compound & system & functional & remark & QCC C_Q for Zn-67 [MHz] \\
\hline
low-density a-InGaZnO$_{4}$ (ρ = 5.24 g/cm³) & Zn atom (bonded to 4 O; 3.90 Å from the defect) at an O vacancy holding two H (charge 0; as two H on metals; the missing O was bonded to 2 In and 2 Zn; nearest metals Zn at 2.1 Å, In at 2.2 Å, Zn at 2.6 Å, In at 3.2 Å and Ga at 3.4 Å) & HSE06 on r²SCAN geometries & such values missed their lab check; a learned potential made the glass; includes a lasting rearrangement of the glass & -35.0 \\